Relaxed structures from a DFT study of cleavage through a sheet of interstitial H in the (10-10) plane of GaN (P63mc); wurtzite structure, 3.02 H per nm² or 1 per 2 primitive cells of the plane, neutral cell, cut between atomic planes 1.84 Å apart, with Ga and N outermost on both sides

They can include metastable forms, forms that only their symmetry keeps from distorting, and reference structures, such as a clean host or a free molecule. Many lattices were held, and may come from another functional. Learned potentials proposed many of the starting structures, and made any amorphous part.

A slab (16 Ga and 16 N atoms), relaxed in r2SCAN with the first 8 atoms held:
32
Lattice="3.1874 -5.1918 0 3.1874 5.1918 0 0 0 21.7" pbc="T T F"
N 3.188 -4.552 9.93
Ga 3.188 -2.597 9.93
N 3.188 0.64 9.93
Ga 3.188 2.595 9.93
N 3.188 -1.956 11.771
Ga 0 -0.001 11.771
Ga 3.188 -0.001 11.771
N 3.188 3.235 11.771
N 3.188 -1.964 6.28
N 3.188 3.228 6.28
Ga 3.188 -0.168 6.521
Ga 3.188 5.024 6.521
Ga 1.594 -2.584 7.077
Ga 4.781 -2.584 7.077
N 1.594 0.656 7.151
N 4.781 0.656 7.151
N 1.594 -1.971 9.02
N 4.781 -1.971 9.02
Ga 1.594 -0.027 9.054
Ga 4.781 -0.027 9.054
Ga 1.594 2.569 12.647
Ga 4.781 2.569 12.647
N 1.594 0.624 12.681
N 4.781 0.624 12.681
N 1.594 -1.94 14.55
N 4.781 -1.94 14.55
Ga 1.594 0.012 14.624
Ga 4.781 0.012 14.624
Ga 3.188 -2.764 15.18
Ga 3.188 2.428 15.18
N 3.188 -4.56 15.421
N 3.188 0.632 15.421

A slab (16 Ga, 1 H and 16 N atoms), relaxed in r2SCAN with the first 8 atoms held:
33
Lattice="3.1874 -5.1918 0 3.1874 5.1918 0 0 0 21.7" pbc="T T F"
N 3.187 -4.552 9.93
Ga 3.187 -2.597 9.93
N 3.187 0.64 9.93
Ga 3.187 2.595 9.93
N 3.187 -1.956 11.771
Ga 3.187 -0.001 11.771
N 3.187 3.235 11.771
Ga 3.187 5.191 11.771
N 3.187 -1.967 6.278
N 3.187 3.225 6.279
Ga 3.187 -0.171 6.521
Ga 3.187 5.021 6.521
Ga 1.594 -2.587 7.077
Ga 4.781 -2.587 7.077
N 1.594 0.653 7.153
N 4.781 0.653 7.153
N 1.594 -1.973 9.019
N 4.781 -1.973 9.019
Ga 1.593 -0.031 9.054
Ga 4.782 -0.031 9.054
Ga 1.605 -2.606 12.671
Ga 4.769 -2.606 12.671
N 1.585 0.634 12.69
N 4.79 0.634 12.69
N 1.607 -1.942 14.549
N 4.767 -1.942 14.549
Ga 1.628 0.002 14.568
Ga 4.746 0.002 14.568
Ga 3.187 2.448 15.157
N 3.187 -4.541 15.42
N 3.187 0.646 15.418
Ga 3.187 -2.551 15.577
H 3.187 -4.884 16.382

A slab (16 Ga, 1 H and 16 N atoms, net moment 1 μB), relaxed in r2SCAN with the first 8 atoms held:
33
Lattice="3.1874 -5.1918 0 3.1874 5.1918 0 0 0 21.7" pbc="T T F"
N 3.187 -4.552 9.93
Ga 3.187 -2.597 9.93
N 3.187 0.64 9.93
Ga 3.187 2.595 9.93
N 3.187 -1.956 11.771
Ga 3.187 -0.001 11.771
N 3.187 3.235 11.771
Ga 3.187 5.191 11.771
N 3.187 -1.967 6.279
N 3.187 3.225 6.28
Ga 3.187 -0.171 6.523
Ga 3.187 5.021 6.524
Ga 1.594 -2.587 7.077
Ga 4.781 -2.587 7.077
N 1.594 0.653 7.154
N 4.781 0.653 7.154
N 1.594 -1.973 9.019
N 4.781 -1.973 9.019
Ga 1.593 -0.031 9.055
Ga 4.782 -0.031 9.055
Ga 1.608 -2.605 12.673
Ga 4.767 -2.605 12.673
N 1.585 0.634 12.685
N 4.79 0.634 12.685
N 1.612 -1.945 14.543
N 4.762 -1.945 14.543
Ga 1.628 0.001 14.564
Ga 4.747 0.001 14.564
Ga 3.187 2.45 15.138
N 3.187 -4.542 15.409
N 3.187 0.65 15.406
Ga 3.187 -2.553 15.596
H 3.187 -4.884 16.37

A periodic cell of the crystal with a sheet of the guest (16 Ga, 1 H and 16 N atoms), relaxed in r2SCAN with its height free:
33
Lattice="3.1874 -5.1918 0 3.1874 5.1918 0 0 0 11.1904" pbc="T T T"
N 3.242 -1.978 0.923
Ga 3.221 -0.033 0.935
N 3.242 3.162 0.914
Ga 3.243 5.094 1.027
Ga 1.655 -2.65 1.868
N 1.64 0.594 1.878
N 4.815 0.581 1.906
Ga 1.635 2.551 1.858
N 1.643 -2.005 3.709
N 4.828 -2.015 3.71
Ga 4.817 -0.057 3.738
Ga 1.644 -0.048 3.732
N 3.23 -4.608 4.649
Ga 3.234 -2.653 4.642
N 3.232 0.592 4.647
Ga 3.235 2.547 4.641
N 3.235 -2.011 6.492
Ga 0.052 -0.055 6.492
Ga 3.235 -0.055 6.476
N 3.239 3.184 6.492
Ga 1.642 -2.649 7.422
N 1.648 0.599 7.398
N 4.825 0.584 7.413
Ga 1.644 2.544 7.413
Ga 1.637 -0.057 9.236
Ga 4.766 -0.065 9.226
N 1.642 -2.011 9.271
N 4.836 -2.005 9.276
Ga 3.251 -2.526 10.239
N 3.184 0.592 10.24
Ga 3.234 2.563 10.23
N 2.824 -4.428 10.5
H 5.153 1.128 10.971

A periodic cell of the crystal with a sheet of the guest (16 Ga, 1 H and 16 N atoms), relaxed in r2SCAN with its height free:
33
Lattice="3.1874 -5.1918 0 3.1874 5.1918 0 0 0 11.2779" pbc="T T T"
H 3.231 -2.147 0.443
Ga 0.044 0.018 0.959
Ga 3.231 0.122 1.039
N 3.231 3.226 0.978
N 3.231 -1.766 1.423
N 1.606 0.684 1.949
N 4.856 0.684 1.949
Ga 1.592 -2.569 2.035
Ga 1.682 2.623 2.035
Ga 1.626 -0.005 3.808
Ga 4.836 -0.005 3.808
N 1.61 -1.96 3.867
N 4.852 -1.96 3.867
Ga 3.231 -2.609 4.748
N 3.231 0.603 4.746
N 3.231 -4.564 4.759
Ga 3.231 2.562 4.777
N 3.231 -2.025 6.609
Ga 3.231 -0.07 6.596
Ga 0.044 -0.047 6.608
N 3.231 3.191 6.593
Ga 1.662 2.518 7.497
Ga 4.8 2.518 7.497
N 1.648 0.562 7.552
N 4.814 0.562 7.552
N 1.608 -2.066 9.346
N 4.854 -2.066 9.346
Ga 1.671 -0.119 9.405
Ga 4.791 -0.119 9.405
Ga 3.231 -2.828 10.06
N 3.231 -4.745 10.311
N 3.231 0.556 10.401
Ga 3.231 2.536 10.375

A periodic cell of the crystal with a sheet of the guest (16 Ga, 1 H and 16 N atoms), relaxed in r2SCAN with its height free:
33
Lattice="3.1874 -5.1918 0 3.1874 5.1918 0 0 0 11.1864" pbc="T T T"
H 3.193 3.894 0.672
Ga 3.193 -4.745 0.931
Ga 3.193 0.004 0.94
N 3.193 2.884 0.89
N 3.193 -1.983 0.951
Ga 1.603 -2.582 1.946
Ga 4.782 -2.582 1.946
N 1.627 0.655 1.924
N 4.759 0.655 1.924
N 1.597 -1.937 3.762
N 4.789 -1.937 3.762
Ga 1.597 0.014 3.767
Ga 4.789 0.014 3.767
N 3.193 -4.537 4.687
Ga 3.193 -2.583 4.695
N 3.193 0.646 4.691
Ga 3.193 2.599 4.692
N 3.193 -1.952 6.534
Ga 0.005 0.004 6.533
Ga 3.193 0.004 6.538
N 3.193 3.238 6.53
Ga 1.601 -2.599 7.449
Ga 1.597 2.593 7.449
N 1.599 0.638 7.463
N 4.787 0.638 7.463
N 1.568 -1.959 9.305
N 4.818 -1.959 9.305
Ga 1.57 -0.011 9.302
Ga 4.815 -0.011 9.302
N 3.193 -4.46 10.205
Ga 3.193 -2.508 10.213
N 3.193 0.535 10.234
Ga 3.193 2.464 10.158

A periodic cell of the crystal with a sheet of the guest (16 Ga, 1 H and 16 N atoms, net moment 1 μB), relaxed in r2SCAN with its height free:
33
Lattice="3.1874 -5.1918 0 3.1874 5.1918 0 0 0 11.081" pbc="T T T"
H 1.594 -0.847 0
N 3.201 -1.978 0.932
Ga 0.008 0 0.92
Ga 3.18 0 0.92
N 3.174 3.214 0.932
N 4.781 0.626 1.849
N 1.594 0.645 1.881
Ga 1.594 2.588 1.87
Ga 4.781 2.58 1.85
N 1.594 -1.967 3.693
N 4.781 -1.957 3.703
Ga 1.594 -0.01 3.708
Ga 4.781 -0.003 3.698
N 3.187 -4.559 4.624
Ga 3.188 -2.603 4.618
N 3.188 0.633 4.624
Ga 3.187 2.589 4.618
N 3.188 -1.963 6.458
Ga 3.185 -0.007 6.465
N 3.187 3.229 6.458
Ga 3.189 5.185 6.465
N 1.594 0.636 7.39
N 4.781 0.631 7.378
Ga 1.594 2.592 7.385
Ga 4.781 2.584 7.369
N 1.594 -1.969 9.205
N 4.781 -1.953 9.228
Ga 1.594 0.003 9.24
Ga 4.781 0.004 9.221
N 3.17 -4.537 10.147
N 3.205 0.655 10.147
Ga 3.189 -2.594 10.151
Ga 3.186 2.598 10.151

A periodic cell of the crystal with a sheet of the guest (16 Ga, 1 H and 16 N atoms, net moment 0.9 μB), relaxed in r2SCAN with its height free:
33
Lattice="3.1874 -5.1918 0 3.1874 5.1918 0 0 0 11.1858" pbc="T T T"
N 3.24 -1.969 0.926
Ga 3.209 -0.029 0.918
N 3.245 3.162 0.899
Ga 3.225 5.1 1.023
Ga 1.635 2.554 1.848
Ga 1.653 -2.646 1.87
N 1.629 0.596 1.871
N 4.796 0.582 1.918
N 1.649 -2.002 3.709
N 4.836 -2.018 3.704
Ga 4.818 -0.06 3.737
Ga 1.648 -0.046 3.725
N 3.234 -4.611 4.643
Ga 3.242 -2.657 4.637
N 3.237 0.59 4.645
Ga 3.242 2.544 4.64
N 3.254 -2.016 6.483
Ga 0.075 -0.058 6.489
Ga 3.258 -0.061 6.473
N 3.256 3.18 6.487
Ga 1.662 -2.66 7.411
N 1.68 0.596 7.367
N 4.848 0.575 7.41
Ga 1.661 2.537 7.409
Ga 1.614 -0.08 9.215
Ga 4.794 -0.057 9.237
N 1.658 -2.041 9.251
N 4.838 -2.007 9.271
Ga 3.255 -2.531 10.235
N 3.171 0.574 10.215
Ga 3.238 2.549 10.204
N 2.729 -4.374 10.568
H 5.078 1.189 11.042

A periodic cell of the crystal with a sheet of the guest (16 Ga, 1 H and 16 N atoms, net moment 0.9 μB), relaxed in r2SCAN with its height free:
33
Lattice="3.1874 -5.1918 0 3.1874 5.1918 0 0 0 11.2769" pbc="T T T"
H 3.236 -2.151 0.456
Ga 0.044 0.018 0.942
Ga 3.232 0.123 1.027
N 3.231 3.225 0.967
N 3.233 -1.752 1.44
N 1.604 0.688 1.934
N 4.859 0.689 1.934
Ga 1.596 -2.565 2.026
Ga 1.682 2.626 2.029
Ga 1.625 -0.007 3.792
Ga 4.838 -0.004 3.793
N 1.608 -1.961 3.86
N 4.854 -1.959 3.861
N 3.232 -4.564 4.746
Ga 3.231 -2.609 4.738
N 3.231 0.602 4.73
Ga 3.231 2.561 4.767
N 3.229 -2.026 6.597
Ga 0.041 -0.051 6.595
Ga 3.23 -0.071 6.582
N 3.229 3.187 6.585
N 1.646 0.558 7.535
N 4.812 0.559 7.536
Ga 1.658 2.515 7.487
Ga 4.8 2.516 7.488
N 1.605 -2.067 9.325
N 4.851 -2.068 9.325
Ga 1.669 -0.12 9.387
Ga 4.79 -0.121 9.387
Ga 3.227 -2.82 10.068
N 3.229 -4.752 10.29
N 3.229 0.557 10.386
Ga 3.227 2.539 10.36
